Calculated properties

r²SCAN run on monoclinic Ga2O3, pair made of silicon at the gallium position and zinc at the gallium position, charge +1, at a 4-fold site of Ga, C1 symmetry, local vibrational mode: the 3rd highest of 4, mainly a stretch of O-Si (remark: its lab check passed, but had no case like this) finished: harmonic vibrational frequency shift on substituting ³⁰Si for the defect's ²⁸Si = -7.8 cm⁻¹, ¹⁶O → ¹⁸O isotope shift of the harmonic frequency for an O atom 1.66 Å from the defect Si atom = -20.3 cm⁻¹
HSE06 on r2SCAN geometries run on amorphous indium-gallium oxide (2:1 In:Ga), O atom (bonded to 3 In at 2.03 to 2.13 Å), defect-free, melt-quenched sample 8 (remark: such values missed their lab check; a learned potential made the glass) finished: electric quadrupole coupling constant C_Q of the O-17 nucleus = 5.10 MHz
r²SCAN run on amorphous In-Ga-Zn oxide (In:Ga:Zn = 5:1:6), O atom (bonded to 2 In and 1 Zn; 3.18 Å from the defect) at an O vacancy (charge +2; the missing O was bonded to 2 In and 1 Ga; nearest metals Ga at 1.8 Å, In at 2.4 Å, In at 2.6 Å, Zn at 3.2 Å and In at 3.5 Å) (remark: such values missed their lab check; a learned potential made the glass) finished: electric quadrupole coupling constant C_Q of the O-17 nucleus = 6.41 MHz, electric field gradient asymmetry parameter = 0.45
HSE06 on r2SCAN geometries run on amorphous In-Ga-Zn oxide (In:Ga:Zn = 3:2:1), O atom (bonded to 2 In and 2 Zn; 3.38 Å from the defect) at interstitial H (charge -1; as H on metal; nearest metals Ga at 1.6 Å, Ga at 2.9 Å, In at 3.0 Å, Zn at 3.5 Å and Ga at 3.5 Å) (remark: such values missed their lab check; a learned potential made the glass; usually not the lowest form at this charge) finished: electric quadrupole coupling constant C_Q of the O-17 nucleus = 2.93 MHz
ωB97M-V/SMD//B3LYP-D4 run on hydrolytic cleavage of the silicon–nitrogen bond of the SiCN model compound SiF3-N(CH3)2 by H3O⁺ in aqueous acid, associative pathway, 3 additional explicit waters, etchant concentration 1 mol/L (remark: this method missed its lab check) finished: relative Gibbs energy of the pre-reactive complex (25 °C, separated reactants as zero) = 39.6 kJ/mol, Gibbs energy of activation for TS1 measured from the separated reactants (Si-O formation and H transfer, 25 °C) = 46.7 kJ/mol, Gibbs free energy change for forming the intermediate adduct from the separated reactants at 25 °C = -36.4 kJ/mol, Gibbs free energy ΔG at 25 °C of the second transition state, in which the Si–N bond breaks and H is transferred, referenced to infinitely separated reactants = 13.2 kJ/mol, G(product complex) − G(separated reactants) at 25 °C = -86.8 kJ/mol
PBEsol on HSE06 geometries run on diamond cubic Si in Fd-3m, Au on Si's site next to interstitial Na, charge -1, spin 1/2, about C1 symmetry, nucleus: Si with 3 Si at 2.34 to 2.42 Å, 1 Au at 2.50 Å and 1 Na at 2.77 Å, with the most spin (remark: the isotropic part lacks core polarization) finished: Si-29 contact hyperfine constant = -141 MHz, anisotropic HF interaction constant b for ²⁹Si (defined by A∥ = a + 2b) = -24.6 MHz
optB88-vdW//rev-vdW-DF2 run on SiH3CH3 adsorbed on Si-terminated CoSi2(111) precovered with 1.8 PF3 per nm², 1.12 nm² cell (remark: the same calculation in rev-vdW-DF2 missed its lab check on clean surfaces) finished: E_ads (negative if bound) = -0.42 eV, adsorption energy penalty vs. the clean surface (positive = weaker binding) = -0.08 eV
r²SCAN run on Rh in Fm-3m, vacancy-mediated beryllium diffusion, substituting for Rh, as a complex with a vacant Rh site (remark: not checked against measurements) finished: 3D migration barrier = 1.17 eV, peak energy of the highest impurity–vacancy exchange step, measured from the most strongly bound impurity–vacancy pair = 0.41 eV, vacancy–solute binding energy, positive for attraction = -0.01 eV
optB88-vdW//rev-vdW-DF2 run on reaction Ti(CH3CH(CH3)O)(CH3C(CH3)O)* → Ti(CH3CH(CH3)O)* + CH3C(CH3)O* on Si/Ti-terminated Ti5Si3(0001) (remark: this method puts whole depositions too far uphill; the program warned about an electronic state) finished: reaction energy for separately adsorbed reactants and products = 0.12 eV
RPBE//r2SCAN+rVV10 run on F adsorbed on clean Ru(10-10), coverage 17.4 nm⁻², reaction F(g) → F(surface), cell area 0.92 nm² (remark: r2SCAN+rVV10 missed its lab check; a rebuilt layer, which a real surface needn't reach; its electronic state is in doubt; r2SCAN+rVV10's magnetism here may be an artefact) finished: mean ΔE_rxn from zero up to this coverage = -3.40 eV
HSE06-D3(BJ)//r2SCAN+rVV10 with a ωB97M-V cluster correction run on β-Si3N4(0001) functionalized with 6.0 NH2 and 6.0 NH per square nanometer, reaction Ta-N-H* + AlCl3 → Ta-N-AlCl2* + HCl (next cycle's ligand exchange; following N-H* + TaCl5 → N-TaCl4* + HCl and then N-TaCl4* + NH3 → N-TaCl3(NH2)* + HCl and then N-TaCl3(NH2)* + NH3 → N-TaCl2(NH2)2* + HCl and then N-TaCl2(NH2)2* + NH3 → N-TaCl(NH2)3* + HCl and then N-TaCl(NH2)3* + NH3 → N-Ta(NH2)4* + HCl; the grafted Ta is bonded to one NH of the surface), simulation cell of area 1.50 nm² (remark: r2SCAN+rVV10 missed its lab check on barriers; a higher saddle may lie on the way; a lower path may exist; the path ends above the lowest product, and the step's own rise may be far lower) finished: overall ΔE‡ including the desorption step (greatest rise from any state to any that follows it) = 2.17 eV
LAK + Landauer transport run on S at the Σ9 (114)[1-10] symmetric tilt grain boundary in bcc W, interstitial, 4.69 solute atoms per nm² (remark: the same calculation in r2SCAN missed its lab check on pure metals' clean boundaries; the solute changed the boundary's structure; may not be converged) finished: solute-induced increase in specific grain boundary resistance = 0.49 fΩ m², specific resistance = 2.03 fΩ m², mean electron reflectance = 60.8 %, ballistic Landauer conductance per unit area = 0.2994 ×10¹⁵ S/m²